DFT results

[rev-vdW-DF2] cyclo-CCCH(O)CCHCH adsorbed on Mo(111): shortest O-Mo distance (adsorbate O, surface Mo) = 2.08 Å, shortest C-Mo distance (adsorbate C, surface Mo) = 2.13 Å, oxygen–carbon bond length in the adsorbate = 1.44 Å, length of the longest C-C bond within the adsorbed species = 1.54 Å